First-principles data

Formula  Case  Functional  Remark  Result
ligand detachment step from Ru(C6H6)(chd)* to chd* + Ru(C6H6)* at the Ru(0001) surface  chd: 1,3-cyclohexadiene  harmonic transition-state theory on RPBE//rev-vdW-DF2  the path may rise further; only an estimate, as no saddle converged  log10 of the site-normalized backward rate constant in s⁻¹ at unit coverages, 300 °C -16.2; log10 of the reactive sticking coefficient at 300 °C -20.1
reaction SiH3SiH* → SiH3* + SiH* on Si/Ti-terminated C54-TiSi2(131) (axes a < b < c)  -  harmonic transition-state theory on r²SCAN+rVV10//rev-vdW-DF2  the same calculation in rev-vdW-DF2 missed its lab check on barriers  log10 of the site-normalized backward rate constant in s⁻¹ at unit coverages, 300 °C 5.9
Si3H8* ⟶ SiH3SiH2SiH2* + H* at the Si-terminated (011) facet of IrSi (lattice constants b < a < c)  -  harmonic transition-state theory on r²SCAN+rVV10//rev-vdW-DF2  the same calculation in rev-vdW-DF2 missed its lab check on barriers; an adsorbate has partly split; it probably has a faster way to split; no saddle was found on the path  log10 of the site-normalized backward rate constant in s⁻¹ at unit coverages, 300 °C -7.0
surface reaction SiO(ads) → O(ads) + Si(ads) on Al-terminated Al3Ti(110)  -  harmonic transition-state theory on rev-vdW-DF2  this method missed its lab check on barriers; no saddle, as the path falls straight to the products  log10 of the site-normalized backward rate constant in s⁻¹ at unit coverages, 300 °C 5.5; log10 of the reactive sticking coefficient at 300 °C 0.0
HF* → F* + H* on F-precovered Mo(110) (10.7 F atoms/nm²)  in-plane cell area 1.12 nm²  harmonic transition-state theory on optB88-vdW//rev-vdW-DF2  the same calculation in rev-vdW-DF2 missed its lab check on clean surfaces' barriers; the layer rearranges into a higher form than its reference, and a lower one may exist; the layer has a lower arrangement that the search missed  log10 of the site-normalized backward rate constant in s⁻¹ at unit coverages, 300 °C -0.7
bond scission of adsorbed SiHCH3 that gives SiCH3* and H* on nickel (111)  -  harmonic transition-state theory on r²SCAN+rVV10//rev-vdW-DF2  the same calculation in rev-vdW-DF2 missed its lab check on barriers; a stray imaginary mode, so a lower structure may lie near; no saddle was found on the path  log10 of the site-normalized backward rate constant in s⁻¹ at unit coverages, 300 °C 10.5
I atom transfer from adsorbed SiF2I to the Si-terminated TaSi2(10-12) surface, leaving SiF2*  -  harmonic transition-state theory on optB88-vdW//rev-vdW-DF2  the same calculation in rev-vdW-DF2 missed its lab check on barriers; the surface itself rearranges  log10 of the site-normalized backward rate constant in s⁻¹ at unit coverages, 300 °C 9.0
reaction Al(EtCp)I2* → Al(EtCp)I* + I* on Al/Co-terminated CoAl(110)  -  harmonic transition-state theory on RPBE//rev-vdW-DF2  the barrier may be far too high, as the path may not begin at the reactant's lowest pose  log10 of the site-normalized backward rate constant in s⁻¹ at unit coverages, 300 °C 1.9; log10 of the reactive sticking coefficient at 300 °C -0.3
reaction CoH(PF3)4* + H* → Co(PF3)4* + H2* on Si-terminated CoSi2(111)  -  harmonic transition-state theory on RPBE//rev-vdW-DF2  the surface itself rearranges; probably too high; only an estimate, as no saddle converged  log10 of the site-normalized backward rate constant in s⁻¹ at unit coverages, 300 °C 13.1
the reaction NbI5* + H* → NbI4* + HI* on Si-terminated NbSi2(10-12)  -  harmonic transition-state theory on optB88-vdW//rev-vdW-DF2  the same calculation in rev-vdW-DF2 missed its lab check on barriers; the surface itself rearranges; further bonds break past the saddle  log10 of the site-normalized backward rate constant in s⁻¹ at unit coverages, 300 °C 3.9
bond scission in CH2NH2* yielding CHNH2* + H* on hexagonal MoSi2(10-11) terminated by Si atoms  -  harmonic transition-state theory on optB88-vdW//rev-vdW-DF2  the same calculation in rev-vdW-DF2 missed its lab check on barriers  log10 of the site-normalized backward rate constant in s⁻¹ at unit coverages, 300 °C 6.9
reaction Rh(CO)* → Rh* + CO* on Rh(111) precovered with 9.9 AlCl per nm²  in-plane cell area 1.01 nm²  harmonic transition-state theory on optB88-vdW//rev-vdW-DF2  the same calculation in rev-vdW-DF2 missed its lab check on clean surfaces' barriers; the layer rearranges into a higher form than its reference, and a lower one may exist; an adsorbed state may be short-lived  log10 of the site-normalized backward rate constant in s⁻¹ at unit coverages, 300 °C 10.7